{"compound": "Ba2CePaN4", "space_group": "P2/m, #10", "method": "r2SCAN", "volume [Å³ per atom]": 18.4}
{"compound": "FeCo4Ir15", "space_group": "P4/mmm", "method": "r2SCAN", "field gradient Vzz (Fe) [×10²¹ V/m²]": -0.45, "field gradient's asymmetry (Fe)": 0.00}
{"compound": "orthorhombic CaCl2", "space_group": "Pnnm, #58", "method": "HSE06", "computed least direct gap [eV]": 7.06, "computed band gap with spin-orbit coupling [eV]": 7.03, "experimental value": "band gap 10.5 eV (single crystal, XPS and quantum yield)"}
{"compound": "ScZrRuCu", "space_group": "P4mm, #99", "method": "r2SCAN", "interband ε2 (0.5 eV)": 15, "interband ε2 (0.75 eV)": 19, "interband ε2 (1 eV)": 25, "interband ε2 (1.25 eV)": 23, "interband ε2 (1.5 eV)": 23, "interband ε2 (2 eV)": 18}
{"compound": "AgInBr4", "space_group": "P-42c, #112", "method": "r2SCAN+rVV10 shifted to the HSE06 gap", "refractive index at long wavelengths": 1.90, "electronic permittivity": 3.62, "refractive index at 589 nm": 1.96, "birefringence at long wavelengths": 0.002, "birefringence at 589 nm": 0.006, "Abbe number": 19}
{"compound": "Ba2Bi2O2S3", "space_group": "C2/m, #12", "method": "r2SCAN+rVV10", "shear modulus [GPa]": 26.7, "Young's modulus [GPa]": 67.6, "Poisson ratio": 0.27, "density [g/cm³]": 6.20, "hydrostatic bulk modulus [GPa]": 46.1, "universal anisotropy index": 0.52}
{"compound": "Sr2AuGaP", "space_group": "P21/m, #11", "method": "r2SCAN+rVV10", "mean Bader basin volume (Sr) [Å³]": 20.7, "mean Bader basin volume (Au) [Å³]": 36.4, "mean Bader basin volume (Ga) [Å³]": 17.2, "mean Bader basin volume (P) [Å³]": 38.5}
{"compound": "SrLaPt2Ga2", "space_group": "P-3m1", "method": "r2SCAN", "elastic constant (C11) [GPa]": 134, "elastic constant (C12) [GPa]": 90.6, "elastic constant (C13) [GPa]": 55.6, "elastic constant (C33) [GPa]": 73.2, "elastic constant (C44) [GPa]": 22.7, "elastic constant (C14) [GPa]": -2.2}